AlPdNi6 [P4/mmm, no. 123]; r²SCAN; plasma frequency ωp 5.27 eV; rms Fermi velocity ⟨v_F²⟩^(1/2) 3.57 ×10⁵ m/s; bulk resistivity × electron mean free path 8.43 ×10⁻¹⁶ Ω m²; lowest plasma frequency ωp 5.05 eV; highest plasma frequency ωp in any direction 5.38 eV; best-axis ρλ 7.66 ×10⁻¹⁶ Ω m²
Rh (rhodium) [Cmcm, no. 63]; r²SCAN; ε2 at 3 eV excluding the intraband (Drude) term 18; ε2 at 5 eV excluding the intraband (Drude) term 5.0
Cu2SrGeSe4 [Ama2, no. 40]; r2SCAN+SOC; VB spin splitting 0.00 meV; valence-band spin-splitting constant 0.08 eV Å; spin splitting of the conduction band 0.00 meV
Bi2K8Po [Immm, no. 71]; r2SCAN+rVV10; distance between nearest potassium atoms 3.58 angstrom; nearest-neighbour K–Po distance 3.58 angstrom; nearest-neighbour K–Bi distance 3.61 angstrom